DFT results

Task: estimate the r²SCAN+rVV10 result for ordered BaTe0.5Se0.5 (space group R-3m, No. 166).
Answer: volumetric mass density 5.06 g/cm^3, formation energy with respect to competing phases 12 meV/atom and cohesive energy of the solid 4.66 eV/atom

Task: estimate the r²SCAN result for Sr2Mn2Co4Ni4Be3Si3As4 (space group I4/mmm, No. 139).
Answer: volumetric mass density 6.25 g/cm^3, formation energy with respect to competing phases 30 meV/atom, cohesive energy of the solid 4.46 eV/atom and density of states at the Fermi level 0.35 per eV per atom

Q: What does r²SCAN give for CoPd11Si4 (space group Pm, No. 6)?
A: The volumetric mass density is 9.71 g/cm^3, the formation energy with respect to competing phases is 49 meV/atom, the cohesive energy of the solid is 4.82 eV/atom and the density of states at the Fermi level is 0.28 per eV per atom.

Q: What does r²SCAN give for Cu2TaO4 (space group P-1, No. 2)?
A: The volumetric mass density is 6.69 g/cm^3, the formation energy with respect to competing phases is 46 meV/atom and the cohesive energy of the solid is 5.70 eV/atom.

Q: What does r²SCAN give for YCu3O6 (space group P21/c)?
A: The volumetric mass density is 5.78 g/cm^3, the formation energy with respect to competing phases is 11 meV/atom and the cohesive energy of the solid is 4.77 eV/atom.

Task: estimate the r²SCAN+rVV10 result for MgV2Se4 (space group C2/c, No. 15).
Answer: volumetric mass density 5.09 g/cm^3, formation energy with respect to competing phases 56 meV/atom, cohesive energy of the solid 4.30 eV/atom and density of states at the Fermi level 0.31 per eV per atom

Task: estimate the r²SCAN result for Ni2VAl (space group Fm-3m, No. 225).
Answer: volumetric mass density 6.83 g/cm^3, formation energy with respect to competing phases 40 meV/atom, cohesive energy of the solid 4.79 eV/atom and density of states at the Fermi level 0.76 per eV per atom

Q: What does r²SCAN give for CaCo3Cu5 (space group P3m1, No. 156)?
A: The volumetric mass density is 7.38 g/cm^3, the formation energy with respect to competing phases is 33 meV/atom and the density of states at the Fermi level is 0.49 per eV per atom.

Q: What does r²SCAN give for KSr5Ti4NbVN12 (space group P4mm, No. 99)?
A: The volumetric mass density is 4.63 g/cm^3, the cohesive energy of the solid is 5.49 eV/atom and the density of states at the Fermi level is 0.081 per eV per atom.

Task: estimate the r²SCAN result for LiSnPS (space group Pca21, No. 29).
Answer: volumetric mass density 3.36 g/cm^3, formation energy with respect to competing phases 33 meV/atom and cohesive energy of the solid 3.46 eV/atom

Q: What does r²SCAN give for Cu2Zr6O13 (space group P-1, No. 2) (spin-unpolarized)?
A: The volumetric mass density is 5.56 g/cm^3 and the cohesive energy of the solid is 6.94 eV/atom.

Task: estimate the r²SCAN result for NaAg2F6 (space group C2/c, No. 15).
Answer: volumetric mass density 4.62 g/cm^3, formation energy with respect to competing phases 65 meV/atom and cohesive energy of the solid 2.98 eV/atom

Q: What does r²SCAN give for ZnHfRuO6 (space group P21/c, No. 14)?
A: The volumetric mass density is 7.55 g/cm^3, the formation energy with respect to competing phases is 123 meV/atom, the cohesive energy of the solid is 5.39 eV/atom and the density of states at the Fermi level is 0.15 per eV per atom.

Q: What does r²SCAN give for Hf3WN6 (space group P2221, No. 17)?
A: The volumetric mass density is 10.82 g/cm^3, the formation energy with respect to competing phases is 10 meV/atom and the cohesive energy of the solid is 7.05 eV/atom.

Q: What does r²SCAN+rVV10 give for AlWO5 (space group P-1, No. 2)?
A: The volumetric mass density is 6.22 g/cm^3, the formation energy with respect to competing phases is 51 meV/atom and the cohesive energy of the solid is 6.26 eV/atom.

Q: What does r²SCAN give for Ni2CoTe2 (space group R-3m, No. 166)?
A: The volumetric mass density is 8.14 g/cm^3, the formation energy with respect to competing phases is 85 meV/atom, the cohesive energy of the solid is 3.79 eV/atom and the density of states at the Fermi level is 0.48 per eV per atom.

Task: estimate the r²SCAN+U result for MgFe3O4 (space group Pmn21, No. 31).
Answer: volumetric mass density 4.55 g/cm^3 and formation energy with respect to competing phases 53 meV/atom

Task: estimate the r²SCAN result for ordered In0.25Al0.75As (space group P-43m, No. 215).
Answer: volumetric mass density 4.26 g/cm^3, formation energy with respect to competing phases 11 meV/atom and cohesive energy of the solid 3.64 eV/atom

Q: What does optB86b-vdW give for AuSe2 (space group P2/c, No. 13)?
A: The volumetric mass density is 8.81 g/cm^3, the formation energy with respect to competing phases is 1 meV/atom and the density of states at the Fermi level is 0.18 per eV per atom.

Task: estimate the r²SCAN+rVV10 result for LiYZrON2 (space group Imm2, No. 44).
Answer: volumetric mass density 5.05 g/cm^3, formation energy with respect to competing phases 48 meV/atom and cohesive energy of the solid 6.31 eV/atom

Q: What does r²SCAN give for TiIr2O6 (space group Pbcn, No. 60)?
A: The volumetric mass density is 9.28 g/cm^3, the formation energy with respect to competing phases is 103 meV/atom and the cohesive energy of the solid is 5.64 eV/atom.

Task: estimate the r²SCAN result for SrNi2C2 (space group Cmmm, No. 65).
Answer: volumetric mass density 5.07 g/cm^3, formation energy with respect to competing phases 204 meV/atom, cohesive energy of the solid 5.21 eV/atom and density of states at the Fermi level 0.59 per eV per atom

Task: estimate the r²SCAN result for NaGaAl2As2Se2 (space group P-4m2, No. 115).
Answer: volumetric mass density 3.81 g/cm^3, formation energy with respect to competing phases 34 meV/atom and cohesive energy of the solid 3.59 eV/atom

Q: What does r²SCAN+U give for FeScO3 (space group P63/mmc, No. 194)?
A: The volumetric mass density is 4.38 g/cm^3 and the formation energy with respect to competing phases is 33 meV/atom.

Q: What does r²SCAN+rVV10 give for Sn(OH)Br (space group P31, No. 144)?
A: The volumetric mass density is 3.83 g/cm^3, the formation energy with respect to competing phases is 51 meV/atom and the cohesive energy of the solid is 3.57 eV/atom.

Task: estimate the r²SCAN+U result for Cr2MoO6 (space group Pbcn, No. 60).
Answer: volumetric mass density 5.28 g/cm^3 and formation energy with respect to competing phases 56 meV/atom

Q: What does r²SCAN give for MnBe4Al (space group F-43m, No. 216)?
A: The volumetric mass density is 3.41 g/cm^3, the formation energy with respect to competing phases is -39 meV/atom and the density of states at the Fermi level is 0.35 per eV per atom.

Task: estimate the r²SCAN result for TcTe3O8 (space group Ia-3, No. 206).
Answer: volumetric mass density 5.88 g/cm^3 and cohesive energy of the solid 4.20 eV/atom

Task: estimate the r²SCAN result for LaNiB (space group I41/acd, No. 142).
Answer: volumetric mass density 6.83 g/cm^3, formation energy with respect to competing phases 15 meV/atom, cohesive energy of the solid 5.34 eV/atom and density of states at the Fermi level 0.70 per eV per atom

Q: What does r²SCAN give for Cr2MnGe (space group Cmcm, No. 63)?
A: The volumetric mass density is 6.67 g/cm^3, the formation energy with respect to competing phases is 41 meV/atom, the cohesive energy of the solid is 3.56 eV/atom and the density of states at the Fermi level is 0.49 per eV per atom.

Task: estimate the r²SCAN result for LiScCr2Si2 (space group P4mm).
Answer: volumetric mass density 3.55 g/cm^3, formation energy with respect to competing phases 129 meV/atom, cohesive energy of the solid 3.95 eV/atom and density of states at the Fermi level 0.47 per eV per atom

Q: What does r²SCAN give for ZrWO4 (space group Cmcm, No. 63)?
A: The volumetric mass density is 7.63 g/cm^3, the formation energy with respect to competing phases is 226 meV/atom, the cohesive energy of the solid is 6.87 eV/atom and the density of states at the Fermi level is 0.14 per eV per atom.